Q: What does r2SCAN+U with HSE06's shift give for amorphous Al79La14B7 oxynitride with 10% N (remark: a learned potential made the glass)?
A: The theoretical Tauc band gap is 5.349 eV and the RI at 633 nm is 1.775.

Q: What does r2SCAN with HSE06's shift give for amorphous GaSeS (atomic ratio Ga:Se:S = 16:38:46)?
A: The theoretical Tauc band gap is 1.707 eV.

Q: What does r2SCAN with HSE06's shift give for amorphous GeSbTe (atomic ratio Ge:Sb:Te = 7:25:68) (remark: a learned potential made the glass; this method failed a lab check: Tauc gap, between like materials)?
A: The theoretical Tauc band gap is 0.655 eV.

Q: What does r2SCAN with HSE06's shift give for amorphous Ge6Te83Se11?
A: The theoretical Tauc band gap is 0.751 eV.

Task: estimate the r2SCAN with HSE06's shift result for amorphous Ge49Sb21Te30 (remark: a learned potential made the glass; this method failed a lab check: Tauc gap, between like materials).
Answer: theoretical Tauc band gap 0.363 eV

Task: estimate the r2SCAN with HSE06's shift result for amorphous SbTeSe (atomic ratio Sb:Te:Se = 10:82:8).
Answer: theoretical Tauc band gap 0.761 eV and RI at 1550 nm 4.502

Task: estimate the r2SCAN with HSE06's shift result for amorphous AsTe (atomic ratio As:Te = 26:74).
Answer: theoretical Tauc band gap 0.781 eV

Q: What does r2SCAN with HSE06's shift give for amorphous GeSbSe (atomic ratio Ge:Sb:Se = 17:50:33) (remark: a learned potential made the glass; this method failed a lab check: Tauc gap, between like materials)?
A: The theoretical Tauc band gap is 0.519 eV.